r²SCAN+rVV10 predicts that an F atom (bonded to 2 Ru of the surface) of the adsorbed product of the step WF6 → WF5* + F* on O-precovered Ru(0001) (0.25 ML, hcp sites, 2×2) (adsorbate coverage of 0.99 per nm²) (remark: the product may have lower forms) has a shortest F–Ru bond length to the surface of 2.13 angstrom, a max. F-Ru bond length (adsorbate-substrate) of 2.17 angstrom and a height h above the top non-H atom of the adsorbate-free slab of 0.5 angstrom.